DFT results

| Crystal | Space group | System | Functional | Substitutional energy [eV] |
|---|---|---|---|---|
| GaPSe4 | P-1 | S substituting for Se (site 2 of 4), 1 in 24 | r2SCAN+D3(BJ) | -0.35 |
| tetragonal CaPdAlSi2 | No. 119 | arsenic-on-silicon substitution, 1 out of 18 | DFT (PBEsol) | 0.17 |